First-principles data

## 4H-SiC, vanadium-on-Si substitution, 4H polytype, charge 0, spin 1/2, on the quasi-cubic site of Si, about Cs symmetry, nucleus: V with 4 C at 1.95 to 1.99 Å, part of the defect and with the most spin
DD-PBE0 on HSE06 geometries results
remark: transition-metal guests' couplings missed their lab check; the orbital term is left out, and may be large
isotropic ⁵¹V hyperfine coupling a: -61.4 MHz
axial ⁵¹V hyperfine coupling b (A∥ = a + 2b): -89.7 MHz